First-principles data

Crystal	Space group	System	Theory	Remark	Result
otherwise H-covered Si(001)-2×1 with rebonded SB steps	-	reaction Br* + H* → HBr(g) (recombinative desorption) at two neighbouring rebonded atoms at a step's foot (Si-Br and Si-H), 4.73 nm² cell	RPBE//r²SCAN+rVV10	r2SCAN+rVV10 missed its lab check on barriers; no saddle was found	Ea 2.82 eV
hcp-Ru symmetric tilt GB, GB plane (20-25), tilt axis [1-210]	-	-	GGA-PBEsol	the same calculation in r2SCAN missed its lab check	specific grain boundary energy 1.659 J/m²
anation of [CoF2(H2O)4]⁺ by F⁻ to yield [CoF3(H2O)3] and H2O in aqueous medium	-	-	ωB97M-V/SMD//B3LYP-D4 with 12 explicit outer waters	this method missed its lab check; the method's mean absolute error on like measurements is 1.8 log units	base-10 logarithm of the binding constant K at 25 °C 2.3; standard Gibbs free energy of reaction at 25 °C -13.0 kJ/mol
hexagonal La2O3	P-3m1	Y on La's site, in its lowest form at each charge	HSEsol	not checked against measurements	defect relaxation volume for q = 0 -6.9 Å3; strain derivative of the formation energy in charge state 0 under tensile biaxial strain in the (001) plane 76 meV/%; strain derivative of the defect formation energy under uniaxial tension along [100], charge state 0 15 meV/%
gaseous VEtCl3⁺	-	singlet, cation of: trichloro(ethyl)vanadium	ωB97X-D3(BJ)	-	zero point energy (ZPE) 1.887 eV
a single Cu adatom on one layer of pseudomorphic Cu on Rh(111)	-	-	r²SCAN+rVV10	not checked against measurements; the slab's magnetism may be an artefact; the added element's arrangement is assumed	lowest hopping diffusion barrier 0.080 eV
Si3N4	-	recoiling N atom, β-Si3N4 structure, on a threefold axis, bonded to 3 Si, 182-atom cell at 0 K, kicked along [-0.73 0.22 0.51 1], 40° from pointing at a bonded neighbour, on a line that passes 0.4 Å from the Si atom 4.3 Å ahead, one trajectory after a recoil of 15.7 eV	r²SCAN molecular dynamics	-	distance of the primary knock-on atom (PKA) from its initial position at 2.29 fs 0.33 Å; distance of the primary knock-on atom (PKA) from its initial position at 3.83 fs 0.53 Å; distance of the primary knock-on atom (PKA) from its initial position at 5.43 fs 0.71 Å; distance of the primary knock-on atom (PKA) from its initial position at 8.21 fs 0.96 Å; distance of the primary knock-on atom (PKA) from its initial position at 11.55 fs 1.20 Å; distance of the primary knock-on atom (PKA) from its initial position at 18.08 fs 1.56 Å
monoclinic HfO2	-	C dopant on an O site paired with a vacancy on the O sublattice, charge -1, spin 1/2, on the O site with 4 Hf at a mean 2.20 Å and the O site with 3 Hf at a mean 2.08 Å, about C1 symmetry, nucleus: Hf with 5 O at 2.06 to 2.30 Å and 1 C at 2.09 Å, 3.43 Å from the atom with the most spin	HSE	hardly checked against measurements for such a metal; the orbital term is left out, and may be large; the isotropic part lacks core polarization	isotropic hyperfine coupling constant of ¹⁷⁷Hf 15.7 MHz; ¹⁷⁷Hf dipolar HFC A_dip (A∥ = A_iso + 2A_dip) 5.64 MHz
amorphous InGaZnO4 (cooled at 270 K/ps)	-	Ga atom (bonded to 4 O; 3.69 Å from the defect) at interstitial H (charge -1; as a hydroxyl; nearest metals Ga at 2.3 Å, Ga at 2.6 Å, In at 2.9 Å, Ga at 2.9 Å and Zn at 3.0 Å)	HSE06 on r²SCAN geometries	such values missed their lab check; a learned potential made the glass; metals trap two of the electrons, and in HSE06 such forms are almost never as stable as charge +1; includes a lasting rearrangement of the glass	C_Q (e²qQ/h) of ⁷¹Ga 16.8 MHz
gaseous InH2(NH3)	-	name: amminedihydridoindium	binary-encounter-Bethe (BEB) theory on Hartree-Fock orbitals with an ωB97M-V threshold	not checked against measurements	peak value of the total electron ionisation cross-section Q_ion 8.52 Å²; electron energy at the ionization cross section maximum 68 eV
the reactant complex of the gas-phase abstraction Ru(dmbd)(CO)3 + OH → Ru(CH3C(CH2)C(CH2)CH2)(CO)3 + H2O	-	doublet; dmbd: 2,3-dimethylbutadiene	ωB97X-D3(BJ)	-	entropy relative to the separated reactants at 298 K and 1 bar -127.8 J/(mol K); Ru–O distance for the extra bond between the two reactants 2.47 Å; Mayer bond order of the additional Ru–O bond between the two reactants 0.45; Σq_Hirshfeld (atoms of reactant 1) 0.27 e; Nα − Nβ on the first reactant fragment 0.60
gas-phase reaction Pb(OH)2 → Pb(OH) + OH	-	-	a collision-limit estimate on CCSD(T)//PBE0-D3(BJ)	not checked against measurements	upper-bound log10 k(p→∞) at 200 °C, with k in s⁻¹ -18.9; upper-bound log10 k(p→∞) at 300 °C, with k in s⁻¹ -12.6; upper-bound log10 k(p→∞) at 400 °C, with k in s⁻¹ -8.2
Si(CH3)2(OH)* dissociation into Si(CH3)2* and OH* on Mo(110)	-	-	r²SCAN+rVV10//rev-vdW-DF2	not checked against measurements	ΔE_rxn (species adsorbed separately) -0.22 eV
α-cristobalite SiO2(101) with 4.9 × 10¹⁴ F atoms per cm²	-	etch step (*O)2SiF2 + H(g) → (*O)SiHF2 + *O• (H• breaking the Si-O back bond, from the Si side; once the site has reacted with 1 HF), periodic surface cell, 1.63 nm² in area	RPBE//r²SCAN+rVV10	r2SCAN+rVV10 missed its lab check on barriers; semilocal DFT tends to lower or remove radicals' barriers	reaction barrier with respect to the adsorbed reactant 1.93 eV; energy of the transition state relative to the isolated reactants 1.99 eV; reverse activation energy from an intermediate 0.59 eV; overall activation barrier (maximum energy increase from any state to a subsequent one) 1.99 eV
gas-phase dissociative electron attachment e⁻ + HfH(NMe2)2 → Hf(NMe2)2 + H⁻	-	-	ωB97M-V//ωB97X-D3(BJ)	not checked against measurements	thermodynamic threshold (T = 0 K) 2.18 eV
wurtzite AlN with 25% B on the cation sublattice	-	zero external stress, single Al36B12N48 SQS cell, lowest-lying free (unconstrained) switching path found, 48-f.u. cell	r²SCAN+rVV10	-	VTS per cation 18.85 Å3; transition-state c/a ratio 1.633; calculated band-gap energy (at the transition state) 4.3 eV